{"formula": "H in a subsurface interstitial site of stepped Ru(10-15)", "case": "1.0 H nm⁻², minimum-energy subsurface site no deeper than 2.15 Å", "xc": "r2SCAN+rVV10 on rescaled rev-vdW-DF2 geometries", "remark": "the same calculation in rev-vdW-DF2 missed its lab check on pure metals", "absorption energy (H taken from gaseous ½ H2, negative if exothermic) [eV]": 0.30, "energy relative to H on the surface [eV]": 1.06}
{"formula": "subsurface F interstitial in Al3Sc(111) (Al/Sc termination)", "case": "1.1 F nm⁻², minimum-energy subsurface site no deeper than 2.15 Å", "xc": "r2SCAN+rVV10 on rescaled rev-vdW-DF2 geometries", "remark": "the same calculation in rev-vdW-DF2 missed its lab check on pure metals", "absorption energy (F taken from gaseous HF minus ½ H2, negative if exothermic) [eV]": 0.11, "energy relative to F on the surface [eV]": 2.04}